DFT results

ScGaAl2N4 in Cmmm, orthorhombic, +1.2% uniaxial strain along [100] by PBEsol → calculated band-gap energy 2.10 eV
AgRhF4 in Cmmm, orthorhombic by PBEsol+DMFT → calculated band-gap energy 0.87 eV
Sn3Pt2S8Se2 in P3m1, trigonal, -0.5% uniaxial strain along [11-20] by rVV10 (remark: doubtful: the gap is so narrow that the bands may be crossed or inverted) → calculated band-gap energy 0.12 eV
Ga5N3As2 in R3m, -1% biaxial strain in the (10-10) plane by HSE06 → calculated band-gap energy 0.00 eV